Calculated properties

Within r2SCAN meta-GGA, the CsVSe2(1 0 0) surface (C2/c) (10.5 Å thick film) is found to have a D(E) averaged from about 0.2 eV below to about 0.2 eV above EF of 0.451 states/eV per atom, a spin polarization ratio near the Fermi energy of 99.97 % and a maximum local spin moment of 2.042 μB.

Mg2Sc2Ag3Zn (P-4m2) was studied in HSEsol, where its D(E) averaged from about 0.4 eV below to about 0.4 eV above EF equals 0.474 states/eV per atom.

Cs3BAs2 (C2/c) was studied in DFT (PBEsol), where its ΔHf equals -0.36 eV atom⁻¹.

A substitutional Fe impurity at the Cu site (FeCu) in BaNiCu2 (R-3m) (site fraction 1/16) was studied in DFT (PBEsol), where its D(E) averaged from about 0.4 eV below to about 0.4 eV above EF equals 0.648 states/eV per atom, its spin polarization ratio near the Fermi energy equals -8.43 %, its net μ_spin per cell equals 2.851 μB and its maximum local spin moment equals 2.463 μB.

Within r2SCAN meta-GGA, the CaPd2Sn(1 0 0) surface (Pna21) (3.7 Å thick film) is found to have an E_surf of 1.04 J m⁻².

A substitutional Cd impurity at the Cu site (CdCu) in MgCu2SnSe4 (Pmn21) (site fraction 1/8) was studied in PET-OMAD-S (machine-learned potential), where its energy of substitution equals -0.31 eV.

YNiAl3 (Pnma) was studied in rev-vdW-DF2, where its D(E) averaged from about 0.4 eV below to about 0.4 eV above EF equals 0.453 states/eV per atom.

Within r2SCAN meta-GGA, a substitutional Br impurity at the Se site (BrSe) (next to 1 Cu and 2 Sc) in BaScCuSe3 (P21/m) (site fraction 1/12) is found to have an a-axis lattice constant of 8.502 Å, a unit-cell parameter b of 4.068 Å, a c-axis lattice parameter of 9.189 Å, a mean dopant–neighbour distance over the 3 closest atoms of 2.910 Å and an atomic volume change ΔΩ/Ω0 of 0.624 %.

Within r2SCAN meta-GGA, the RhCo3(0001) surface (P63/mmc) (4.1 Å thick film) is found to have an E_surf of 2.10 J m⁻².

the Cr5Co(1 0 0) surface (Cmmm) (7.9 Å thick film) was studied in DFT (PBEsol) (remark: doubtful), where its net spin moment equals 0.39 Bohr magnetons per atom.

Cu substituting for Zn (site 5 of 6) in Cd2Zn6S5Te3 (P3m1) (1 in 18) was studied in DFT (PBEsol), where its energy of substitution equals 0.72 eV.

Ni substituting for As in SrFe2NAs (Cmcm) (1 in 6) was studied in HSE06 hybrid DFT (remark: doubtful: it includes the strain energy of another functional's geometry), where its energy of substitution equals -17.63 eV.